Simulation summary

RPBE-D3//r2SCAN+rVV10 predicts that aniline adsorbed on fluorinated monoclinic ZrO2(-111), with 18.0 F per nm² (molecular adsorption, coverage 0.75 nm⁻²) (remark: not checked against measurements; the surface is metastable, as it has a lower form; a bond of the surface opens) has an electronic adsorption energy ΔE_ads, exothermic negative of -1.11 eV.
ωB97M-V//r2SCAN+rVV10 predicts that dicobalt hexacarbonyl tert-butylacetylene adsorbed on bare monoclinic HfO2(-111) (coverage 0.76 per nm², intact) (remark: not checked against measurements; at best metastable, as a reacted form is lower in r2SCAN+rVV10) has an electronic adsorption energy ΔE_ads, exothermic negative of -1.83 eV.
rev-vdW-DF2//r2SCAN+rVV10 predicts that SiMe3Cl adsorbed on Ge(100)-(2×1), with one OH and one H on each dimer, and every OH on the same side of the row (molecular adsorption, coverage 0.78 nm⁻²) (remark: not checked against measurements; at best metastable, as a reacted form is lower in r2SCAN+rVV10) has an electronic adsorption energy ΔE_ads, exothermic negative of -0.48 eV.
optB88-vdW//rev-vdW-DF2 gives the cyclic adsorbate cyclo[C(CH2)CHCHCHCH] on a Pt(111) slab (remark: the same calculation in rev-vdW-DF2 missed its lab check) an adsorbate binding energy (negative = attractive) of -3.15 eV and a formation energy relative to CH4(g) and H2(g) of 4.61 eV.
optB88-vdW//rev-vdW-DF2 predicts that CH3I adsorbed on the N termination of epsilon-TaN(10-11) (remark: the same calculation in rev-vdW-DF2 missed its lab check) has an adsorbate binding energy (negative = attractive) of -1.54 eV and a formation energy E_f with respect to gaseous CH4, HI and H2 of -0.91 eV.
ωB97M-V//r2SCAN+rVV10 gives NO adsorbed on OH-terminated amorphous Al2O3 (7.2 OH nm⁻²) (molecular adsorption, coverage 0.90 nm⁻²) (remark: not checked against measurements; one small patch, and a learned potential made the glass; the surface is metastable, as it has a lower form) an electronic adsorption energy ΔE_ads, exothermic negative of -0.32 eV.
r2SCAN+rVV10//rev-vdW-DF2 gives the SiH3F/Mo(110) adsorption system (remark: the same calculation in rev-vdW-DF2 missed its lab check) an adsorbate binding energy (negative = attractive) of -2.85 eV and a formation energy E_f with respect to gaseous HF, SiH4 and H2 of -4.00 eV.
optB88-vdW//rev-vdW-DF2 gives NO adsorbed on Si-terminated NiSi2(111) (remark: the same calculation in rev-vdW-DF2 missed its lab check; the surface itself rearranges) an adsorbate binding energy (negative = attractive) of -1.77 eV and a formation energy E_f with respect to gaseous NH3, H2O and H2 of 2.33 eV.
rev-vdW-DF2 predicts that Mo(C6H6)2 on 1 ML fcc-site H preadsorbed on Ru(0001) (molecular adsorption, coverage 0.99 nm⁻²) (remark: not checked against measurements) has an electronic adsorption energy ΔE_ads, exothermic negative of -0.98 eV.
rev-vdW-DF2//r2SCAN+rVV10 gives trifluoroacetylacetone (enol) adsorbed on bare Si(100), with buckled dimers (p(2×2)) (coverage 0.85 per nm², intact) (remark: the same calculation in r2SCAN+rVV10 missed its lab check) an electronic adsorption energy ΔE_ads, exothermic negative of -2.62 eV.
rev-vdW-DF2 predicts that (3-dimethylaminopropyl)dimethylindium adsorbed on bare Cu(111) (coverage 1.14 per nm², intact) (remark: the same calculation in r2SCAN+rVV10 missed its lab check; partly dissociated, with a bond stretched by over 18%; at best metastable, as a reacted form is lower in r2SCAN+rVV10) has an electronic adsorption energy ΔE_ads, exothermic negative of -0.99 eV.
rev-vdW-DF2 predicts that a CH3CH2CH2CH3 surface species on C54-TiSi2(131) with Si and Ti in the outermost layer (axis lengths a < b < c) (remark: this method missed its lab check) has an adsorbate binding energy (negative = attractive) of -0.76 eV and a formation energy relative to CH4(g) and H2(g) of 1.20 eV.
rev-vdW-DF2//r2SCAN+rVV10 gives CrCp2 adsorbed on α-cristobalite SiO2(101) with 4.9 single silanols per nm² (molecular adsorption, coverage 0.61 nm⁻²) (remark: the same calculation in r2SCAN+rVV10 missed its lab check) an electronic adsorption energy ΔE_ads, exothermic negative of -0.63 eV.
RPBE-D3//r2SCAN+rVV10 gives AlMe3 adsorbed on zinc-blende ZnS(110), with one H2S for each top Zn, a third of them split into SH and H (molecular adsorption, coverage 0.82 nm⁻²) (remark: not checked against measurements; counts from the monomer, though the vapour can be largely dimers) an electronic adsorption energy ΔE_ads, exothermic negative of -0.84 eV.
vdW-DF2 gives TiCl4 adsorption on TiN(111) carrying a complete F overlayer in the positions of the next N plane (molecular adsorption, coverage 1.08 nm⁻²) (remark: not checked against measurements; an idealized termination) an electronic adsorption energy ΔE_ads, exothermic negative of -0.40 eV.
optB88-vdW//rev-vdW-DF2 gives CH2NH on the Al-terminated (001) surface of θ-phase CuAl2 (remark: the same calculation in rev-vdW-DF2 missed its lab check) an adsorbate binding energy (negative = attractive) of -2.59 eV and a formation energy E_f with respect to gaseous CH4, NH3 and H2 of -0.24 eV.
rev-vdW-DF2 gives CH3Cl adsorbed on Si-terminated ZrSi2(021) (axes c < a < b) (remark: this method missed its lab check) an adsorbate binding energy (negative = attractive) of -0.47 eV and a formation energy E_f with respect to gaseous CH4, HCl and H2 of 0.38 eV.
HSE06-D3//r2SCAN+rVV10 predicts that Zr(NEtMe)4 adsorbed on bare β-Ga2O3(010) (molecular adsorption, coverage 0.49 nm⁻²) (remark: not checked against measurements; partly dissociated, with a bond stretched by over 18%; the surface is metastable, as it has a lower form; a bond of the surface opens) has an electronic adsorption energy ΔE_ads, exothermic negative of -5.78 eV.
rev-vdW-DF2//r2SCAN+rVV10 predicts that SiMe3(OMe) adsorbed on Si0.5Ge0.5(100)-(2×1), with one H on each dimer atom (molecular adsorption, coverage 0.82 nm⁻²) (remark: not checked against measurements; one random arrangement of the alloy) has an electronic adsorption energy ΔE_ads, exothermic negative of -0.36 eV.
RPBE-D3//r2SCAN+rVV10 predicts that tBuCOOH adsorbed on diamond(100)-(2×1), with one H on each dimer atom (molecular adsorption, coverage 0.99 nm⁻²) (remark: not checked against measurements) has an electronic adsorption energy ΔE_ads, exothermic negative of -0.39 eV.
vdW-DF2 gives hexafluorobutadiene adsorbed on bare NiSi(010), in the setting Pnma, whose b is the shortest axis (molecular adsorption, coverage 0.89 nm⁻²) (remark: not checked against measurements; the thin slab distorts; the surface is metastable, as it has a lower form; at best metastable, as a reacted form is lower in r2SCAN+rVV10) an electronic adsorption energy ΔE_ads, exothermic negative of -1.73 eV.
RPBE-D3//r2SCAN+rVV10 predicts that AlCl3/chlorinated rutile-TiO2(110) (Cl_t 2.6 nm⁻², Cl_br 2.6 nm⁻²) (molecular adsorption, coverage 0.87 nm⁻²) (remark: not checked against measurements; depends on the slab's thickness; counts from the monomer, though the vapour can be largely dimers) has an electronic adsorption energy ΔE_ads, exothermic negative of -1.37 eV.
rev-vdW-DF2//r2SCAN+rVV10 gives HCOOH on the bare (110) surface of rutile SnO2 (molecular adsorption, coverage 0.78 nm⁻²) (remark: depends on the slab's thickness; at best metastable, as a reacted form is lower in r2SCAN+rVV10) an electronic adsorption energy ΔE_ads, exothermic negative of -1.20 eV.
RPA+rSE@PBEsol//r2SCAN+rVV10 predicts that SiH4 adsorbed on bare bixbyite Y2O3(111) (coverage 0.52 per nm², intact) (remark: not checked against measurements) has an electronic adsorption energy ΔE_ads, exothermic negative of -0.69 eV.